First-principles data

* SiH3 adsorbed on Si-terminated tetragonal WSi2(112) precovered with 16.9 F per nm², 1.24 nm² cell: rev-vdW-DF2 (remark: the surface itself rearranges; the layer rearranges into a higher form than its reference, and a lower one may exist; the layer has a lower arrangement that the search missed; may include a further rebuilding of the surface) net QTAIM charge on the adsorbate 0.50 e, work-function difference between the surface with and without the adsorbate -0.59 eV, wavenumber of the stiffest harmonic adsorbate mode 2210 1/cm
* alpha-alumina, Ca–F complex (Ca_{Al}–F_{O}), charge -1, spin 1/2, about C1 symmetry, nucleus: O with 4 Al at 1.86 to 1.98 Å, 1.91 Å from the atom with the most spin: HSE06 (remark: this charge is never the stable one) ¹⁷O A-tensor eigenvalue of smallest magnitude -52.6 MHz, oxygen-17 hyperfine interaction tensor eigenvalue with the middle absolute value -52.7 MHz, ¹⁷O HFC principal value Aii (greatest in magnitude) -62.8 MHz, core-polarization contribution to the ¹⁷O isotropic hyperfine coupling constant 1.52 MHz
* amorphous multicomponent oxide with In, Ga and Zn cations in a mole ratio of 5:1:3, O atom (bonded to 1 In, 2 Ga and 1 Zn; to 2 Ga and 1 Zn without the defect; 3.12 Å from the defect) at an O vacancy (charge +2; the missing O was bonded to 2 In and 1 Ga; nearest metals In at 1.4 Å, In at 2.5 Å, Zn at 2.9 Å, Ga at 3.0 Å and Zn at 3.3 Å): r2SCAN (remark: not checked against measurements; a learned potential made the glass; includes a lasting rearrangement of the glass; without the cell's charged background, about 0.2 eV higher per unit of positive charge; with the core hole its sign may differ) O 1s binding energy shift in the initial-state approximation, relative to the O mean in the pristine film 0.97 eV, O 1s BE shift (initial state only, same atom, defective minus pristine) 0.26 eV
* (0001)-oriented β-Si3N4 with 6.0 NH2 and 6.0 NH surface species per nm², band of the wag of NH2 bonded to Mo (mixed with the torsion of NH2 bonded to Mo; one mode per cell) at the reacting site after the step N-MoF5* + NH3 → N-MoF4(NH2)* + HF (earlier: MoF6 binds at N-H and loses F as HF; one surface proton had also moved), computational cell 1.5 nm² in area: r²SCAN+rVV10 (remark: such values missed their lab check in r2SCAN+rVV10; the product may have lower forms) vibrational frequency in the harmonic approximation 640 1/cm
* the reaction CH2CCHCHCHCCH* → CHCCHCHCHCCH* + H* on Rh(100): rev-vdW-DF2 d(C–H) at the transition state for the bond being cleaved 1.56 Å, TS imaginary mode frequency with a frozen slab (absolute value) 803 1/cm, net adsorbate charge at the transition state from Bader analysis -0.70 e, change in forward activation energy on including zero-point energy -0.10 eV
* decomposition of surface-bound SiH3Cl to surface-bound SiH2Cl and H on Si-terminated IrSi(011) (b < a < c) bearing an Si precoverage of 7.6 per nm², slab area 1.57 × 10⁻¹⁴ cm² per cell: rev-vdW-DF2 (remark: not checked against measurements) ΔE_rxn (species adsorbed separately) -0.92 eV
* fully OH-covered Si-face 4H-SiC(0001) surface (one OH on each surface Si), band of the antisymmetric C-H stretch of CH3 bonded to N (the higher in wavenumber of 2 such; 4 modes per cell) at the reacting site after the step O-H* + Hf(NMe2)4 → O-Hf(NMe2)3* + HNMe2, computational cell 1.0 nm² in area: r²SCAN+rVV10 (remark: an idealized termination; the product may have lower forms) harmonic vibrational frequency (intensity-weighted average) 3076 1/cm, anharmonic frequency (Morse estimate) 2945 1/cm, harmonic frequency with H replaced by D 2275 1/cm
* amorphous multicomponent oxide with In, Ga and Zn cations in a mole ratio of 3:2:1, O atom (bonded to 1 In, 1 Ga and 1 Zn at 1.81 to 2.18 Å), melt-quench model no. 3, without defects: r²SCAN with semicore states (remark: such values missed their lab check; a learned potential made the glass) C_Q(¹⁷O) 2.63 MHz
* perovskite BaTiO3 with 1 Ce for Ti in 8 formula units, stress-free, space group R3m, pseudocubic axes a ≤ b ≤ c, single domain at 0 K and fixed strain: PBEsol (remark: the same calculation in r2SCAN+rVV10 missed its lab check; the cell is polar, so this may be a frozen ferroelectric's response) mean static relative permittivity 33.9, εs along a 33.9, static εr along b 33.9, static dielectric constant along c 33.9
* Cl-terminated Si(100)-(2×1) (one Cl per dimer atom), etch step Cl2(g) → Cl (on the site's neighbour Si and the site's own Sn) + Cl (on the site's own Sn), with the surface's Si-Sn (the named bond) parted (the first reaction of Cl2 near the Sn-Si back bond of (*Si)2SnCl2; once the site has reacted with 1 Cl2; Sn in place of the reacting Si atom), simulation box with 1.18 nm² in-plane area: r²SCAN+rVV10 (remark: includes the strain of a crowded layer) TS bond distance of the Cl–Cl bond cleaved in the reaction 2.08 Å
* Al(N(CH3)2)Cp adsorbed on Al-terminated D023-ZrAl3(110): RPBE//rev-vdW-DF2 (remark: the same calculation in rev-vdW-DF2 missed its lab check) formation energy referenced to solid Al and gas-phase CH4, NH3 and H2 7.70 eV
* bare tetragonal SrTiO3(001), TiO2-ended, ordered monolayer of the amine C10H6F17N (R-NH2 → RNH2*, R = 1H,1H,2H,2H-perfluorodecyl): optB88-vdW on rev-vdW-DF2 geometries (remark: this kind of calculation missed its lab check) optimal packing density among 1.65, 2.2 and 3.3 (lowest energy per molecule) 1.65 molecules/nm²
* Si dangling bond (backed by two Si and one O) with added O near the interface of SiO2 on Si0.75Ge0.25(001) strained to Si, 0.8 Å deep in Si0.75Ge0.25, measured from interface 2: HSE06 (remark: one site in one model; shallow levels aren't counted; a lower structure may be missing; the passivant also bonds to other atoms) stable charge state at the VBM of Si0.75Ge0.25 0.00 e, favored charge state under n-type-limit conditions, EF = EC of Si0.75Ge0.25 -1 e
* Ti(CH3)Cl3* + H* ⟶ Ti(CH3)Cl2* + HCl* over the Si-terminated C54-phase TiSi2(111) slab precovered with 17.6 H atoms per nm², slab area 1.36 × 10⁻¹⁴ cm² per cell: r²SCAN+rVV10//rev-vdW-DF2 (remark: the same calculation in rev-vdW-DF2 missed its lab check on clean surfaces' barriers; the layer has a lower arrangement that the search missed; the barrier may be far too high, as the path may not begin at the reactant's lowest pose; the surface itself rearranges; the layer rearranges into a higher form than its reference, and a lower one may exist; the search may have missed a lower arrangement of the layer; may include a further rebuilding of the surface) change in transition-state energy from the clean surface, with both energies relative to the gas 1.96 eV
* non-crystalline Ga-Zn oxide of metal composition Ga:Zn = 1:1, O atom (bonded to 3 Ga; 2.66 Å from the defect) at an O vacancy with one H 2.4 Å away (charge -1; as H on metal; the missing O was bonded to 1 Ga and 2 Zn; the metals nearest to the vacant site are Ga at 1.4 Å, Zn at 1.6 Å, Zn at 1.7 Å, Ga at 3.3 Å and Ga at 3.4 Å): r2SCAN (remark: not checked against measurements; a learned potential made the glass; metals trap two of the electrons; without the cell's charged background, about 0.2 eV higher per unit of positive charge; with the core hole its sign may differ) O 1s binding energy shift in the initial-state approximation, relative to the O mean in the pristine film 0.35 eV, O 1s BE shift (initial state only, same atom, defective minus pristine) 0.14 eV
* C on the O site near the a-SiO2/a-InGaZnO4 heterointerface (interface model 2), 3.4 Å into the a-InGaZnO4 from interface 2: HISS (remark: one site in one model; a metastable level in HSE06; the glass itself may hold the carrier; the same calculation in HSE06 missed its lab check) (-1/-2) charge transition level above the VBM of amorphous InGaZnO4 3.29 eV